Crystal; Space group; System; Theory; Remark; net unpaired spin inside the atomic Voronoi polyhedron [electrons]
monoclinic HfO2; P21/c, monoclinic; Sr(Hf)-H(i) complex, charge 0, spin 1/2, about C1 symmetry, nucleus: Sr with 7 O at 2.30 to 2.49 Å and 1 H at 2.75 Å, part of the defect, 2.36 Å from the atom with the most spin; DD-PBE0 on HSE06 geometries; this charge is never the stable one; 0.018
4H-SiC; -; N(C)-Ti(Si) complex, 4H polytype, charge 0, spin 1/2, on the hexagonal site of C and the quasi-cubic site of Si, about Cs symmetry, nucleus: C with 3 Si at 1.83 to 1.85 Å and 1 Ti at 2.02 Å, 2.02 Å from the atom with the most spin, mean of 2 alike; r²SCAN on HSE06 geometries; -; -0.002